DFT results

HgAl4As4S (R3m), temperature: 300 by Boltzmann equation in PET-MAD, on a structure that the potential relaxed and DFT didn't -> mean lattice thermal conductivity at 300 K by the Boltzmann equation in a learned potential 9.08 W/(m K), lattice thermal conductivity in its best direction at 300 K by the Boltzmann equation in a learned potential 12.57 W/(m K), lattice thermal conductivity in its worst direction at 300 K by the Boltzmann equation in a learned potential 2.12 W/(m K), ratio of the best direction's lattice thermal conductivity to the worst's at 300 K by the Boltzmann equation in a learned potential 5.93, mean lattice thermal conductivity with one isotope of each element at 300 K by the Boltzmann equation in a learned potential 9.09 W/(m K), mean width of the phonons, as a share of their frequency, at 300 K by the Boltzmann equation in a learned potential 1.40 %
Mn7(PO4)6 (P-1, #2), temperature: 300 by Boltzmann equation in PET-OMat, on a structure that the potential relaxed and DFT didn't (remark: without scattering by spins) -> mean lattice thermal conductivity at 300 K by the Boltzmann equation in a learned potential 1.09 W/(m K), lattice thermal conductivity in its best direction at 300 K by the Boltzmann equation in a learned potential 1.60 W/(m K), lattice thermal conductivity in its worst direction at 300 K by the Boltzmann equation in a learned potential 0.66 W/(m K), ratio of the best direction's lattice thermal conductivity to the worst's at 300 K by the Boltzmann equation in a learned potential 2.43, mean lattice thermal conductivity with one isotope of each element at 300 K by the Boltzmann equation in a learned potential 1.09 W/(m K), lattice thermal conductivity along a at 300 K by the Boltzmann equation in a learned potential 1.59 W/(m K)
Mg30ZnNiO32 (P4/mmm, #123), temperature: 300 by Boltzmann equation in PET-OMat, on a structure that the potential relaxed and DFT didn't (remark: without scattering by spins) -> mean lattice thermal conductivity at 300 K by the Boltzmann equation in a learned potential 23.86 W/(m K), lattice thermal conductivity in its best direction at 300 K by the Boltzmann equation in a learned potential 23.90 W/(m K), lattice thermal conductivity in its worst direction at 300 K by the Boltzmann equation in a learned potential 23.84 W/(m K), ratio of the best direction's lattice thermal conductivity to the worst's at 300 K by the Boltzmann equation in a learned potential 1.00, mean lattice thermal conductivity with one isotope of each element at 300 K by the Boltzmann equation in a learned potential 24.66 W/(m K), lattice thermal conductivity along a at 300 K by the Boltzmann equation in a learned potential 23.84 W/(m K)
Ga3O3(AsO4) (R3m, #160), temperature: 300 by Boltzmann equation in PET-MAD, on a structure that the potential relaxed and DFT didn't -> mean lattice thermal conductivity at 300 K by the Boltzmann equation in a learned potential 4.30 W/(m K), lattice thermal conductivity in its best direction at 300 K by the Boltzmann equation in a learned potential 4.59 W/(m K), lattice thermal conductivity in its worst direction at 300 K by the Boltzmann equation in a learned potential 4.16 W/(m K), ratio of the best direction's lattice thermal conductivity to the worst's at 300 K by the Boltzmann equation in a learned potential 1.10, mean lattice thermal conductivity with one isotope of each element at 300 K by the Boltzmann equation in a learned potential 4.31 W/(m K), mean width of the phonons, as a share of their frequency, at 300 K by the Boltzmann equation in a learned potential 4.46 %
TiV2O4 (Fd-3m), temperature: 300 by Boltzmann equation in PET-OMat, on a structure that the potential relaxed and DFT didn't (remark: without scattering by spins) -> mean lattice thermal conductivity at 300 K by the Boltzmann equation in a learned potential 26.57 W/(m K), lattice thermal conductivity in its best direction at 300 K by the Boltzmann equation in a learned potential 26.57 W/(m K), lattice thermal conductivity in its worst direction at 300 K by the Boltzmann equation in a learned potential 26.57 W/(m K), ratio of the best direction's lattice thermal conductivity to the worst's at 300 K by the Boltzmann equation in a learned potential 1.00, mean lattice thermal conductivity with one isotope of each element at 300 K by the Boltzmann equation in a learned potential 26.71 W/(m K), lattice thermal conductivity along a at 300 K by the Boltzmann equation in a learned potential 26.57 W/(m K)
Mn3Ga4P6O24 (P-1, #2), temperature: 300 by Boltzmann equation in PET-OMat, on a structure that the potential relaxed and DFT didn't -> mean lattice thermal conductivity at 300 K by the Boltzmann equation in a learned potential 1.32 W/(m K), lattice thermal conductivity in its best direction at 300 K by the Boltzmann equation in a learned potential 1.71 W/(m K), lattice thermal conductivity in its worst direction at 300 K by the Boltzmann equation in a learned potential 0.96 W/(m K), ratio of the best direction's lattice thermal conductivity to the worst's at 300 K by the Boltzmann equation in a learned potential 1.78, mean lattice thermal conductivity with one isotope of each element at 300 K by the Boltzmann equation in a learned potential 1.32 W/(m K), mean width of the phonons, as a share of their frequency, at 300 K by the Boltzmann equation in a learned potential 3.73 %
Sn5Te6 (C2/m, #12), temperature: 300 by Boltzmann equation in PET-MAD, on a structure that the potential relaxed and DFT didn't (remark: without scattering by electrons; metallic, and in good metals electrons carry most of the heat; the lattice part leaves out scattering by electrons, so may be too high) -> mean lattice thermal conductivity at 300 K by the Boltzmann equation in a learned potential 1.19 W/(m K), lattice thermal conductivity in its best direction at 300 K by the Boltzmann equation in a learned potential 1.50 W/(m K), lattice thermal conductivity in its worst direction at 300 K by the Boltzmann equation in a learned potential 1.00 W/(m K), ratio of the best direction's lattice thermal conductivity to the worst's at 300 K by the Boltzmann equation in a learned potential 1.51, mean lattice thermal conductivity with one isotope of each element at 300 K by the Boltzmann equation in a learned potential 1.20 W/(m K), lattice thermal conductivity along a at 300 K by the Boltzmann equation in a learned potential 1.25 W/(m K)
wurtzite zinc monoxide (P63mc, #186), temperature: 300 by Boltzmann equation in PET-MAD, on a structure that the potential relaxed and DFT didn't -> mean lattice thermal conductivity at 300 K by the Boltzmann equation in a learned potential 54.13 W/(m K), lattice thermal conductivity in its best direction at 300 K by the Boltzmann equation in a learned potential 60.39 W/(m K), lattice thermal conductivity in its worst direction at 300 K by the Boltzmann equation in a learned potential 51.00 W/(m K), ratio of the best direction's lattice thermal conductivity to the worst's at 300 K by the Boltzmann equation in a learned potential 1.18, mean lattice thermal conductivity with one isotope of each element at 300 K by the Boltzmann equation in a learned potential 60.74 W/(m K), mean width of the phonons, as a share of their frequency, at 300 K by the Boltzmann equation in a learned potential 0.69 % [measured: thermal conductivity = 60 W/(m K) (wurtzite, 300 K)]
iron(III) vanadate (FeVO4) (C2/m, #12), temperature: 300 by Boltzmann equation in PET-OMat, on a structure that the potential relaxed and DFT didn't -> mean lattice thermal conductivity at 300 K by the Boltzmann equation in a learned potential 4.40 W/(m K), lattice thermal conductivity in its best direction at 300 K by the Boltzmann equation in a learned potential 4.95 W/(m K), lattice thermal conductivity in its worst direction at 300 K by the Boltzmann equation in a learned potential 3.93 W/(m K), ratio of the best direction's lattice thermal conductivity to the worst's at 300 K by the Boltzmann equation in a learned potential 1.26, mean lattice thermal conductivity with one isotope of each element at 300 K by the Boltzmann equation in a learned potential 4.41 W/(m K), mean width of the phonons, as a share of their frequency, at 300 K by the Boltzmann equation in a learned potential 2.48 %
MgGaTi(PO4)3 (R3c, #161), temperature: 300 by Boltzmann equation in PET-MAD, on a structure that the potential relaxed and DFT didn't -> mean lattice thermal conductivity at 300 K by the Boltzmann equation in a learned potential 3.05 W/(m K), lattice thermal conductivity in its best direction at 300 K by the Boltzmann equation in a learned potential 3.16 W/(m K), lattice thermal conductivity in its worst direction at 300 K by the Boltzmann equation in a learned potential 2.82 W/(m K), ratio of the best direction's lattice thermal conductivity to the worst's at 300 K by the Boltzmann equation in a learned potential 1.12, mean lattice thermal conductivity with one isotope of each element at 300 K by the Boltzmann equation in a learned potential 3.05 W/(m K), mean width of the phonons, as a share of their frequency, at 300 K by the Boltzmann equation in a learned potential 2.80 %
SrZn2O3 (Immm, #71), temperature: 300 by Boltzmann equation in PET-MAD, on a structure that the potential relaxed and DFT didn't -> mean lattice thermal conductivity at 300 K by the Boltzmann equation in a learned potential 4.53 W/(m K), lattice thermal conductivity in its best direction at 300 K by the Boltzmann equation in a learned potential 4.96 W/(m K), lattice thermal conductivity in its worst direction at 300 K by the Boltzmann equation in a learned potential 3.94 W/(m K), ratio of the best direction's lattice thermal conductivity to the worst's at 300 K by the Boltzmann equation in a learned potential 1.26, mean lattice thermal conductivity with one isotope of each element at 300 K by the Boltzmann equation in a learned potential 4.56 W/(m K), mean width of the phonons, as a share of their frequency, at 300 K by the Boltzmann equation in a learned potential 4.87 %
ZnSO4 (Cmcm), temperature: 300 by Boltzmann equation in PET-MAD, on a structure that the potential relaxed and DFT didn't -> mean lattice thermal conductivity at 300 K by the Boltzmann equation in a learned potential 2.84 W/(m K), lattice thermal conductivity in its best direction at 300 K by the Boltzmann equation in a learned potential 3.48 W/(m K), lattice thermal conductivity in its worst direction at 300 K by the Boltzmann equation in a learned potential 2.15 W/(m K), ratio of the best direction's lattice thermal conductivity to the worst's at 300 K by the Boltzmann equation in a learned potential 1.62, mean lattice thermal conductivity with one isotope of each element at 300 K by the Boltzmann equation in a learned potential 2.88 W/(m K), mean width of the phonons, as a share of their frequency, at 300 K by the Boltzmann equation in a learned potential 4.11 %
copper indium ditelluride (CuInTe2) (I-42d, #122), temperature: 300 by Boltzmann equation in PET-MAD, on a structure that the potential relaxed and DFT didn't -> mean lattice thermal conductivity at 300 K by the Boltzmann equation in a learned potential 8.56 W/(m K), lattice thermal conductivity in its best direction at 300 K by the Boltzmann equation in a learned potential 8.68 W/(m K), lattice thermal conductivity in its worst direction at 300 K by the Boltzmann equation in a learned potential 8.32 W/(m K), ratio of the best direction's lattice thermal conductivity to the worst's at 300 K by the Boltzmann equation in a learned potential 1.04, mean lattice thermal conductivity with one isotope of each element at 300 K by the Boltzmann equation in a learned potential 8.68 W/(m K), mean width of the phonons, as a share of their frequency, at 300 K by the Boltzmann equation in a learned potential 1.37 % [measured: thermal conductivity = 4.9 W/(m K) (chalcopyrite, 300 K)]
RbLa2CuS4 (Cmcm, #63), temperature: 300 by Boltzmann equation in PET-OMat, on a structure that the potential relaxed and DFT didn't -> mean lattice thermal conductivity at 300 K by the Boltzmann equation in a learned potential 1.50 W/(m K), lattice thermal conductivity in its best direction at 300 K by the Boltzmann equation in a learned potential 2.04 W/(m K), lattice thermal conductivity in its worst direction at 300 K by the Boltzmann equation in a learned potential 1.21 W/(m K), ratio of the best direction's lattice thermal conductivity to the worst's at 300 K by the Boltzmann equation in a learned potential 1.69, mean lattice thermal conductivity with one isotope of each element at 300 K by the Boltzmann equation in a learned potential 1.51 W/(m K), mean width of the phonons, as a share of their frequency, at 300 K by the Boltzmann equation in a learned potential 4.50 %
kesterite Ag2ZnSnTe4, temperature: 300 by Boltzmann equation in PET-MAD, on a structure that the potential relaxed and DFT didn't -> mean lattice thermal conductivity at 300 K by the Boltzmann equation in a learned potential 1.94 W/(m K), lattice thermal conductivity in its best direction at 300 K by the Boltzmann equation in a learned potential 1.99 W/(m K), lattice thermal conductivity in its worst direction at 300 K by the Boltzmann equation in a learned potential 1.83 W/(m K), ratio of the best direction's lattice thermal conductivity to the worst's at 300 K by the Boltzmann equation in a learned potential 1.09, mean lattice thermal conductivity with one isotope of each element at 300 K by the Boltzmann equation in a learned potential 1.95 W/(m K), mean width of the phonons, as a share of their frequency, at 300 K by the Boltzmann equation in a learned potential 3.09 %
Mg2GaPN4 (Pc), temperature: 300 by Boltzmann equation in PET-MAD, on a structure that the potential relaxed and DFT didn't -> mean lattice thermal conductivity at 300 K by the Boltzmann equation in a learned potential 38.00 W/(m K), lattice thermal conductivity in its best direction at 300 K by the Boltzmann equation in a learned potential 40.11 W/(m K), lattice thermal conductivity in its worst direction at 300 K by the Boltzmann equation in a learned potential 35.12 W/(m K), ratio of the best direction's lattice thermal conductivity to the worst's at 300 K by the Boltzmann equation in a learned potential 1.14, mean lattice thermal conductivity with one isotope of each element at 300 K by the Boltzmann equation in a learned potential 39.05 W/(m K), mean width of the phonons, as a share of their frequency, at 300 K by the Boltzmann equation in a learned potential 0.57 %
indium trifluoride (InF3) (R-3c, #167), temperature: 300 by Boltzmann equation in PET-OMat, on a structure that the potential relaxed and DFT didn't -> mean lattice thermal conductivity at 300 K by the Boltzmann equation in a learned potential 3.69 W/(m K), lattice thermal conductivity in its best direction at 300 K by the Boltzmann equation in a learned potential 4.94 W/(m K), lattice thermal conductivity in its worst direction at 300 K by the Boltzmann equation in a learned potential 3.06 W/(m K), ratio of the best direction's lattice thermal conductivity to the worst's at 300 K by the Boltzmann equation in a learned potential 1.61, mean lattice thermal conductivity with one isotope of each element at 300 K by the Boltzmann equation in a learned potential 3.69 W/(m K), mean width of the phonons, as a share of their frequency, at 300 K by the Boltzmann equation in a learned potential 4.67 %
chalcopyrite magnesium silicon arsenide, temperature: 300 by Boltzmann equation in PET-MAD, on a structure that the potential relaxed and DFT didn't -> mean lattice thermal conductivity at 300 K by the Boltzmann equation in a learned potential 25.43 W/(m K), lattice thermal conductivity in its best direction at 300 K by the Boltzmann equation in a learned potential 25.62 W/(m K), lattice thermal conductivity in its worst direction at 300 K by the Boltzmann equation in a learned potential 25.33 W/(m K), ratio of the best direction's lattice thermal conductivity to the worst's at 300 K by the Boltzmann equation in a learned potential 1.01, mean lattice thermal conductivity with one isotope of each element at 300 K by the Boltzmann equation in a learned potential 25.72 W/(m K), mean width of the phonons, as a share of their frequency, at 300 K by the Boltzmann equation in a learned potential 0.51 %
La4AuTe3 (Cmmm, #65), temperature: 300 by Boltzmann equation in PET-OMat, on a structure that the potential relaxed and DFT didn't (remark: without scattering by electrons or spins; metallic, and in good metals electrons carry most of the heat; the lattice part leaves out scattering by electrons, so may be too high) -> mean lattice thermal conductivity at 300 K by the Boltzmann equation in a learned potential 8.16 W/(m K), lattice thermal conductivity in its best direction at 300 K by the Boltzmann equation in a learned potential 8.34 W/(m K), lattice thermal conductivity in its worst direction at 300 K by the Boltzmann equation in a learned potential 8.00 W/(m K), ratio of the best direction's lattice thermal conductivity to the worst's at 300 K by the Boltzmann equation in a learned potential 1.04, mean lattice thermal conductivity with one isotope of each element at 300 K by the Boltzmann equation in a learned potential 8.28 W/(m K), lattice thermal conductivity along a at 300 K by the Boltzmann equation in a learned potential 8.15 W/(m K)
Cd4OSe3 (P-43m, #215), temperature: 300 by Boltzmann equation in PET-MAD, on a structure that the potential relaxed and DFT didn't -> mean lattice thermal conductivity at 300 K by the Boltzmann equation in a learned potential 1.99 W/(m K), lattice thermal conductivity in its best direction at 300 K by the Boltzmann equation in a learned potential 1.99 W/(m K), lattice thermal conductivity in its worst direction at 300 K by the Boltzmann equation in a learned potential 1.99 W/(m K), ratio of the best direction's lattice thermal conductivity to the worst's at 300 K by the Boltzmann equation in a learned potential 1.00, mean lattice thermal conductivity with one isotope of each element at 300 K by the Boltzmann equation in a learned potential 2.01 W/(m K), mean width of the phonons, as a share of their frequency, at 300 K by the Boltzmann equation in a learned potential 3.32 %
zinc-blende boron monophosphide (F-43m, #216), temperature: 300 by Boltzmann equation in PET-MAD, on a structure that the potential relaxed and DFT didn't -> mean lattice thermal conductivity at 300 K by the Boltzmann equation in a learned potential 451.84 W/(m K), lattice thermal conductivity in its best direction at 300 K by the Boltzmann equation in a learned potential 451.84 W/(m K), lattice thermal conductivity in its worst direction at 300 K by the Boltzmann equation in a learned potential 451.84 W/(m K), ratio of the best direction's lattice thermal conductivity to the worst's at 300 K by the Boltzmann equation in a learned potential 1.00, mean lattice thermal conductivity with one isotope of each element at 300 K by the Boltzmann equation in a learned potential 498.16 W/(m K), mean width of the phonons, as a share of their frequency, at 300 K by the Boltzmann equation in a learned potential 0.16 % [measured: thermal conductivity = 500 W/(m K) (cubic, 298 K)]
Bi2CuFeO6 (R3), temperature: 300 by Boltzmann equation in PET-OMat, on a structure that the potential relaxed and DFT didn't (remark: without scattering by spins) -> mean lattice thermal conductivity at 300 K by the Boltzmann equation in a learned potential 3.43 W/(m K), lattice thermal conductivity in its best direction at 300 K by the Boltzmann equation in a learned potential 3.43 W/(m K), lattice thermal conductivity in its worst direction at 300 K by the Boltzmann equation in a learned potential 3.43 W/(m K), ratio of the best direction's lattice thermal conductivity to the worst's at 300 K by the Boltzmann equation in a learned potential 1.00, mean lattice thermal conductivity with one isotope of each element at 300 K by the Boltzmann equation in a learned potential 3.43 W/(m K), lattice thermal conductivity along a at 300 K by the Boltzmann equation in a learned potential 3.43 W/(m K)
Bi2CdSb2O9 (P2/c), temperature: 300 by Boltzmann equation in PET-MAD, on a structure that the potential relaxed and DFT didn't -> mean lattice thermal conductivity at 300 K by the Boltzmann equation in a learned potential 1.55 W/(m K), lattice thermal conductivity in its best direction at 300 K by the Boltzmann equation in a learned potential 1.66 W/(m K), lattice thermal conductivity in its worst direction at 300 K by the Boltzmann equation in a learned potential 1.46 W/(m K), ratio of the best direction's lattice thermal conductivity to the worst's at 300 K by the Boltzmann equation in a learned potential 1.13, mean lattice thermal conductivity with one isotope of each element at 300 K by the Boltzmann equation in a learned potential 1.55 W/(m K), mean width of the phonons, as a share of their frequency, at 300 K by the Boltzmann equation in a learned potential 3.21 %
Gd3ScO6 (R-3, #148), temperature: 300 by Boltzmann equation in PET-OMat, on a structure that the potential relaxed and DFT didn't (remark: without scattering by spins) -> mean lattice thermal conductivity at 300 K by the Boltzmann equation in a learned potential 7.44 W/(m K), lattice thermal conductivity in its best direction at 300 K by the Boltzmann equation in a learned potential 7.70 W/(m K), lattice thermal conductivity in its worst direction at 300 K by the Boltzmann equation in a learned potential 6.92 W/(m K), ratio of the best direction's lattice thermal conductivity to the worst's at 300 K by the Boltzmann equation in a learned potential 1.11, mean lattice thermal conductivity with one isotope of each element at 300 K by the Boltzmann equation in a learned potential 7.48 W/(m K), lattice thermal conductivity along a at 300 K by the Boltzmann equation in a learned potential 7.70 W/(m K)
Sn2Te3 (R-3m, #166), temperature: 300 by Boltzmann equation in PET-MAD, on a structure that the potential relaxed and DFT didn't (remark: without scattering by electrons; metallic, and in good metals electrons carry most of the heat; the lattice part leaves out scattering by electrons, so may be too high) -> mean lattice thermal conductivity at 300 K by the Boltzmann equation in a learned potential 2.88 W/(m K), lattice thermal conductivity in its best direction at 300 K by the Boltzmann equation in a learned potential 3.99 W/(m K), lattice thermal conductivity in its worst direction at 300 K by the Boltzmann equation in a learned potential 0.65 W/(m K), ratio of the best direction's lattice thermal conductivity to the worst's at 300 K by the Boltzmann equation in a learned potential 6.14, mean lattice thermal conductivity with one isotope of each element at 300 K by the Boltzmann equation in a learned potential 2.92 W/(m K), lattice thermal conductivity along a at 300 K by the Boltzmann equation in a learned potential 3.99 W/(m K)
LaCu7O12 (Im-3, #204), temperature: 300 by Boltzmann equation in PET-OMat, on a structure that the potential relaxed and DFT didn't (remark: without scattering by spins) -> mean lattice thermal conductivity at 300 K by the Boltzmann equation in a learned potential 9.41 W/(m K), lattice thermal conductivity in its best direction at 300 K by the Boltzmann equation in a learned potential 9.41 W/(m K), lattice thermal conductivity in its worst direction at 300 K by the Boltzmann equation in a learned potential 9.41 W/(m K), ratio of the best direction's lattice thermal conductivity to the worst's at 300 K by the Boltzmann equation in a learned potential 1.00, mean lattice thermal conductivity with one isotope of each element at 300 K by the Boltzmann equation in a learned potential 9.45 W/(m K), lattice thermal conductivity along a at 300 K by the Boltzmann equation in a learned potential 9.41 W/(m K)
stannite CuZn2GaSe4, temperature: 300 by Boltzmann equation in PET-MAD, on a structure that the potential relaxed and DFT didn't -> mean lattice thermal conductivity at 300 K by the Boltzmann equation in a learned potential 8.09 W/(m K), lattice thermal conductivity in its best direction at 300 K by the Boltzmann equation in a learned potential 8.26 W/(m K), lattice thermal conductivity in its worst direction at 300 K by the Boltzmann equation in a learned potential 8.01 W/(m K), ratio of the best direction's lattice thermal conductivity to the worst's at 300 K by the Boltzmann equation in a learned potential 1.03, mean lattice thermal conductivity with one isotope of each element at 300 K by the Boltzmann equation in a learned potential 8.22 W/(m K), mean width of the phonons, as a share of their frequency, at 300 K by the Boltzmann equation in a learned potential 1.57 %
Al2SiO5 (Pnma, #62), temperature: 300 by Boltzmann equation in PET-MAD, on a structure that the potential relaxed and DFT didn't -> mean lattice thermal conductivity at 300 K by the Boltzmann equation in a learned potential 17.14 W/(m K), lattice thermal conductivity in its best direction at 300 K by the Boltzmann equation in a learned potential 24.68 W/(m K), lattice thermal conductivity in its worst direction at 300 K by the Boltzmann equation in a learned potential 13.15 W/(m K), ratio of the best direction's lattice thermal conductivity to the worst's at 300 K by the Boltzmann equation in a learned potential 1.88, mean lattice thermal conductivity with one isotope of each element at 300 K by the Boltzmann equation in a learned potential 17.18 W/(m K), mean width of the phonons, as a share of their frequency, at 300 K by the Boltzmann equation in a learned potential 0.88 % [measured: thermal conductivity = 9.09 W/(m K) (sillimanite, polycrystal, 298 K)]
bazirite (barium zirconium trisilicate), temperature: 300 by Boltzmann equation in PET-MAD, on a structure that the potential relaxed and DFT didn't -> mean lattice thermal conductivity at 300 K by the Boltzmann equation in a learned potential 1.90 W/(m K), mean lattice thermal conductivity with one isotope of each element at 300 K by the Boltzmann equation in a learned potential 1.95 W/(m K), mean width of the phonons, as a share of their frequency, at 300 K by the Boltzmann equation in a learned potential 2.40 %, share of the lattice thermal conductivity that is tunnelling between modes at 300 K by the Boltzmann equation in a learned potential 21.00 %, share of the heat-carrying phonons' scattering that is by four-phonon collisions at 300 K by the Boltzmann equation in a learned potential 8.0 %, free path beyond which half of the heat is carried at 300 K by the Boltzmann equation in a learned potential 6.6 nm
MnFeGaO4 (Imma, #74), temperature: 300 by Boltzmann equation in PET-OMat, on a structure that the potential relaxed and DFT didn't (remark: without scattering by spins) -> mean lattice thermal conductivity at 300 K by the Boltzmann equation in a learned potential 12.10 W/(m K), lattice thermal conductivity in its best direction at 300 K by the Boltzmann equation in a learned potential 12.54 W/(m K), lattice thermal conductivity in its worst direction at 300 K by the Boltzmann equation in a learned potential 11.52 W/(m K), ratio of the best direction's lattice thermal conductivity to the worst's at 300 K by the Boltzmann equation in a learned potential 1.09, mean lattice thermal conductivity with one isotope of each element at 300 K by the Boltzmann equation in a learned potential 12.14 W/(m K), lattice thermal conductivity along a at 300 K by the Boltzmann equation in a learned potential 11.52 W/(m K)
yttrium(III) nitride (YN) (Fm-3m, #225), temperature: 300 by Boltzmann equation in PET-MAD, on a structure that the potential relaxed and DFT didn't -> mean lattice thermal conductivity at 300 K by the Boltzmann equation in a learned potential 16.68 W/(m K), lattice thermal conductivity in its best direction at 300 K by the Boltzmann equation in a learned potential 16.68 W/(m K), lattice thermal conductivity in its worst direction at 300 K by the Boltzmann equation in a learned potential 16.68 W/(m K), ratio of the best direction's lattice thermal conductivity to the worst's at 300 K by the Boltzmann equation in a learned potential 1.00, mean lattice thermal conductivity with one isotope of each element at 300 K by the Boltzmann equation in a learned potential 16.68 W/(m K), mean width of the phonons, as a share of their frequency, at 300 K by the Boltzmann equation in a learned potential 1.96 %
magnesium silicon nitride (MgSiN2) (Pna21, #33), temperature: 300 by Boltzmann equation in PET-MAD, on a structure that the potential relaxed and DFT didn't -> mean lattice thermal conductivity at 300 K by the Boltzmann equation in a learned potential 48.55 W/(m K), lattice thermal conductivity in its best direction at 300 K by the Boltzmann equation in a learned potential 49.85 W/(m K), lattice thermal conductivity in its worst direction at 300 K by the Boltzmann equation in a learned potential 46.37 W/(m K), ratio of the best direction's lattice thermal conductivity to the worst's at 300 K by the Boltzmann equation in a learned potential 1.07, mean lattice thermal conductivity with one isotope of each element at 300 K by the Boltzmann equation in a learned potential 50.59 W/(m K), mean width of the phonons, as a share of their frequency, at 300 K by the Boltzmann equation in a learned potential 0.47 %